thortveitite-type In2Ge2O7 (space group C2/m), Pt substituting for Ge, 1 in 6 | HSE06 hybrid DFT (remark: doubtful: it includes the strain energy of another functional's geometry) | substitution energy: 6.4 eV
Pd4Ni2Pt3 (space group Fmm2) | DFT (PBEsol) | density: 14.99 g/cm³ | mean distance to the nearest neighbour: 2.632 Å | lattice constant a: 3.823 Å | lattice constant b: 11.37 Å | lattice constant c: 11.51 Å | mean distance from Ni to its 12 nearest neighbours: 2.665 Å
4H-cadmium bromide, two-dimensional structure, layer count 4 | HSE06+D3 | cleavage energy: 0.1 J/m2
NbPd4 (space group I4/m), (100) slab, 12.5 Å thick film | r2SCAN meta-GGA | work function: 4.4 eV
LaY2ScO6 (space group Cm), (010) surface, 3.7 Å film | SevenNet-0 (machine-learned potential) | surface energy: 0.9 J/m2
sodium diselenide (space group P6_3/mmc), (11-20) slab, 7.0 Å thick film | DFT (PBEsol) | surface energy: 0.4 J/m2
Sc3CuAl2 (space group P4/mmm), (101) slab, 9.2 Å thick film | HSE06 hybrid DFT | density of states within about 0.2 eV of the Fermi level: 0.457 states/eV per atom
CaBiS2Br (space group C2/m), (100) surface, 13.2 Å film | DFT (PBEsol) | computed band gap: 1.3 eV